Simulation summary

Within r2SCAN+rVV10, Sn2AsSe [R-3m] is found to have a bulk modulus B of 65 GPa.
Within r²SCAN, CaAc₂IrO₆ [P2₁/c, #14] is found to have a Ca-site V_zz of -0.73 ×10²¹ V/m², an asymmetry parameter of the electric field gradient at Ca of 0.60, a Ca quadrupolar coupling magnitude of 0.723 MHz, a highest NQR transition frequency for Ca of 0.149 MHz, an Ac-site V_zz of -23.9 ×10²¹ V/m² and an asymmetry parameter of the electric field gradient at Ac of 0.27.
Ba₃Sr₇Ca₂ [P2/m, #10] was studied in r²SCAN, where its μ_0M equals 0.001 T and its spin polarisation at the Fermi level equals -6 %.
Within HSE06, RbTl2MnBr6 [P1] is found to have a calculated energy gap of 0.81 eV.
Zr₅NiSb₃ [P6₃/mcm, #193] was studied in r²SCAN, where its mean interband ε″ (800–2500 nm) equals 34.
KPu₂Br₅ [Immm, #71] was studied in r2SCAN+rVV10, where its energy above the hull (EAH) equals 15 meV/atom, its cohesion energy equals 3.81 eV/atom, its calculated density equals 6.37 g/cm3 and its formation enthalpy with spin-orbit coupling equals -1.773 eV/atom.
CeNiBi2 [P4/nmm] was studied in r2SCAN+rVV10, where its density of states at the Fermi level with spin-orbit coupling equals 0.73 per eV per atom.
Within r²SCAN, Sc₂HfZrAs₄ [P2/m, #10] is found to have a stiffness matrix element C46 of 29.0 GPa.
C₇H₄Cl₄FGaO [P2₁/m, #11] was studied in r2SCAN+rVV10, where its effective mass of holes in the b direction equals 2.1 m₀ and its hole effective mass at 2 degrees from the crystallographic c direction equals 6.0 m₀.
Within r²SCAN, LiTlSnF₄ [P2₁/m, #11] is found to have an electron band mass of 1.50 m₀.
Within r²SCAN, LiTlPtF₆ [P3̄1c, #163] is found to have an average volume per atom of 16.3 Å³ per atom.
YbIrIn₅ [P4/mmm, #123] was studied in r²SCAN, where its bulk modulus B equals 75 GPa.